Formula & Case & Method & Remark & Mean Bader charge ⟨q_Si⟩ of its bonding partners before the recoil [e] \\
\hline
(100) face of silicon, 2×1 reconstructed and covered with one chlorine per dimer atom, after 1.7 chlorine atoms per square nanometer are swapped for fluorine & recoil ejection of F from the surface, F atom 0.44 Å below the topmost atom, with 1 F-Si bond to the surface, recoil along the outward surface normal, 1.18 nm² cell, 0 K & r2SCAN & Bader's method divides the host's own bonds unreliably & 0.83 \\